Computed values

Task: estimate the r2SCAN+D3(BJ) result for Ca2Rh3Li in R-3m, no. 166.
Answer: average DOS within approximately ±0.2 eV of the Fermi level 0.633 states/eV per atom, spin polarization P close to the Fermi level -52.93 % and largest atomic spin magnetic moment 0.373 μB

Task: estimate the MVS result for Nb5Pt in Cmmm, no. 65.
Answer: average DOS within approximately ±0.2 eV of the Fermi level 0.783 states/eV per atom

Q: What does DFT-LDA give for Nb4N2SnS in P-6m2, no. 187?
A: The average DOS within approximately ±0.2 eV of the Fermi level is 0.732 states/eV per atom.

Q: What does vdW-DF3-opt2 give for CaCuGeSi2 in I4mm (on the lattice of CaPtGeSi2)?
A: The average DOS within approximately ±0.2 eV of the Fermi level is 0.225 states/eV per atom.